Computed values

Within HSE06 hybrid DFT, H at an interstitial site next to a W-for-Mo substitution in molybdenite (molybdenum disulphide) in P6_3/mmc, No. 194 is found to have a (+1/0) donor level above the valence band of 0.93 eV, a (+1/0) donor level below the conduction band of 0.50 eV, a (0/−1) acceptor level above the valence band of 1.20 eV and a (0/−1) acceptor level below the conduction band of 0.24 eV.
A S interstitial in zinc-blende magnesium sulphide was studied in HSE06 hybrid DFT, where its (+2/0) transition level above the valence band equals 0.90 eV, its (+2/0) transition level below the conduction band equals 3.63 eV, its (0/−2) transition level above the valence band equals 3.89 eV and its (0/−2) transition level below the conduction band equals 0.64 eV.
Within r2SCAN meta-GGA, a Cl-for-Te substitution next to a Cl-for-Te substitution in ZnTe (zinc telluride) (remark: the host may rearrange around Cl_Te–Cl_Te(0); the host may rearrange around Cl_Te–Cl_Te(-2)) is found to have a (0/−2) transition level above the valence band of 1.78 eV.
Li on Ca's site in CaMg2Bi2 in P-3m1 was studied in r2SCAN+rVV10 with HSE06 band edges, where its (0/−1) acceptor level above the valence band equals 0.01 eV and its (0/−1) acceptor level below the conduction band equals 1.10 eV.
A C-for-O substitution in molybdenum(VI) oxide-II (Wyckoff position 2e at (0.23, 0.25, 0.45)) was studied in r2SCAN+rVV10 with HSE06 band edges, where its (+4/+3) transition level above the valence band equals 1.46 eV and its (+4/+3) transition level below the conduction band equals 1.82 eV.
An As-for-Ge substitution in ordered GeSe0.25S0.75 in P-1, No. 2 (Wyckoff position 2i (0.11, 0.25, 0.12)) was studied in HSE06 hybrid DFT, where its (+1/−1) transition level above the valence band equals 0.99 eV and its (+1/−1) transition level below the conduction band equals 0.65 eV.
A N interstitial in CaCN2 (calcium cyanamide) in R-3m, No. 166 was studied in HSE06 hybrid DFT, where its (+1/0) donor level above the valence band equals 1.81 eV, its (+1/0) donor level below the conduction band equals 3.01 eV, its (0/−1) acceptor level above the valence band equals 2.16 eV, its (0/−1) acceptor level below the conduction band equals 2.66 eV, its (−1/−2) double acceptor level above the valence band equals 3.71 eV and its (−1/−2) double acceptor level below the conduction band equals 1.10 eV.
Y on Zr's site in Y4Zr3O12 in P-1 (site 2i at 0.15 0.6 0.33) was studied in r2SCAN with HSE06 band edges, where its (0/−1) acceptor level above the valence band equals 1.00 eV and its (0/−1) acceptor level below the conduction band equals 4.83 eV.
Within r2SCAN with HSE06 band edges, a Sn antisite on the Sr site in Sr6SnO8 in Fm-3m, No. 225 (remark: further charges may be stable) is found to have a (+2/0) transition level above the valence band of 2.61 eV and a (+2/0) transition level below the conduction band of 1.36 eV.
Within r2SCAN with HSE06 band edges, an O vacancy defect in BaPdTeO6 in P312, No. 149 is found to have a (+2/+1) double donor level above the valence band of 0.70 eV, a (+2/+1) double donor level below the conduction band of 2.62 eV, a (+1/0) donor level above the valence band of 1.68 eV, a (+1/0) donor level below the conduction band of 1.64 eV, a (0/−1) acceptor level above the valence band of 2.67 eV and a (0/−1) acceptor level below the conduction band of 0.64 eV.
Within HSE06 hybrid DFT, a Lu vacancy defect in M-type lutetium tantalate in C2/c, No. 15 is found to have a (−1/−3) transition level above the valence band of 1.42 eV and a (−1/−3) transition level below the conduction band of 4.30 eV.
Within DD-RSH-CAM, a Sn-for-In substitution in AgIn2SbTe2 in Cmc2_1, No. 36 is found to have a (+1/0) donor level above the valence band of 0.34 eV, a (+1/0) donor level below the conduction band of 0.21 eV, a (0/−1) acceptor level above the valence band of 0.35 eV and a (0/−1) acceptor level below the conduction band of 0.20 eV.
N on O's site in Ba3SiO5 in I4/mcm (site 16l at 0.13 0.63 0.34) was studied in HSE06 hybrid DFT, where its (0/−1) acceptor level above the valence band equals 1.46 eV and its (0/−1) acceptor level below the conduction band equals 3.55 eV.
Zr on Y's site in Y2ZnSe4 in Fd-3m was studied in r2SCAN+rVV10 with HSE06 band edges (remark: Its formation energy is below zero at every Fermi level, so either the crystal takes up this defect in bulk, or a competing phase that would limit it isn't listed), where its (+1/0) donor level above the valence band equals 1.04 eV and its (+1/0) donor level below the conduction band equals 0.01 eV.
Within HSE06 hybrid DFT, O on As's site in Ga8SbAs7 in F-43m (site 24g at 0.0 0.25 0.25) is found to have a (+1/−1) transition level above the valence band of 0.52 eV and a (+1/−1) transition level below the conduction band of 0.40 eV.
Within DD-RSH-CAM, a Sc-for-C substitution in 4H-silicon carbide (2b position, fractional coordinates 1/3, 2/3, 0.44) (remark: further charges may be stable) is found to have a (+3/+2) triple donor level above the valence band of 0.70 eV, a (+3/+2) triple donor level below the conduction band of 2.66 eV, a (+2/+1) double donor level above the valence band of 1.16 eV, a (+2/+1) double donor level below the conduction band of 2.20 eV, a (+1/0) donor level above the valence band of 2.91 eV and a (+1/0) donor level below the conduction band of 0.45 eV.